According to r2SCAN+D3(BJ), SnCl3Br (Pmn2_1) has a formation enthalpy of -1.11 eV/atom. According to SevenNet-l3i5 (machine-learned potential), AgIr8 (I4/mmm) has a formation enthalpy of 0.13 eV/atom. According to SevenNet-l3i5 (machine-learned potential), ZnMg2CdS4 (P3m1) (P3m1-ordered, unlike-pair fraction 10%) has a formation enthalpy of -1.06 eV/atom. At the HSE06 hybrid DFT level, SnAuScS4 (Imma) shows a formation enthalpy of -0.92 eV/atom. According to r2SCAN meta-GGA, GaFeMnW (F-43m) has a formation enthalpy of 0.07 eV/atom. According to mBEEF, MgSrSb (I4/mmm) (remark: doubtful: it includes the strain energy of another functional's geometry) has a formation enthalpy of -0.78 eV/atom. According to r2SCAN meta-GGA, NiCo5NbTa (P4/mmm) has a formation enthalpy of -0.08 eV/atom. According to r2SCAN+SOC, SrPdSn2 (Cmcm) has a formation enthalpy of -0.72 eV/atom. According to HSE06 hybrid DFT, ZrRuOsAl (F-43m) has a formation enthalpy of -0.74 eV/atom. At the HSE06+D3(BJ) level, C6H3I2NSe3 (P-1) (remark: doubtful: it includes the strain energy of another functional's geometry) shows a formation enthalpy of 0.24 eV/atom. At the r2SCAN meta-GGA level, Al3NiFe2 (P4/mmm) shows a formation enthalpy of -0.34 eV/atom. At the DFT (PBEsol) level, BaCa3Te4 (Cmmm) shows a formation enthalpy of -1.66 eV/atom. According to DFT (PBEsol), CuRbC2 (P4_2/mmc) has a formation enthalpy of 0.36 eV/atom. According to optPBE-vdW, NiSb2Se6 (C2/m) (remark: doubtful: it includes the strain energy of another functional's geometry) has a formation enthalpy of -0.08 eV/atom. According to SevenNet-l3i5 (machine-learned potential), Cd5BeS6 (P3m1) has a formation enthalpy of -0.63 eV/atom. According to DFT-LDA, Cu2CoSnSe4 (copper cobalt tin selenide) (I-42m) (remark: doubtful: it includes the strain energy of another functional's geometry) has a formation enthalpy of -0.05 eV/atom.